YMnInO₅ in P2₁/c, monoclinic; r²SCAN+U; calculated electronic band gap 1.63 eV
ScBe₂CN in P3m1, trigonal; HSE06; calculated electronic band gap 1.35 eV